1. the product complex of the gas-phase ligand exchange WBr5 + Al(C2H5)3 → W(C2H5)Br4 + Al(C2H5)2Br, doublet: ωB97X-D3(BJ) r_Al–Br (bond formed during the reaction) 2.43 Å, Mayer bond order of the Al–Br bond formed in the reaction 0.63
2. the reactant complex of the gas-phase ligand exchange W(CH3)3Br2 + Al(CH3)3 → W(CH3)4Br + Al(CH3)2Br, doublet: ωB97X-D3(BJ) r_Al–Br (bond formed during the reaction) 2.67 Å, Mayer bond order of the Al–Br bond formed in the reaction 0.30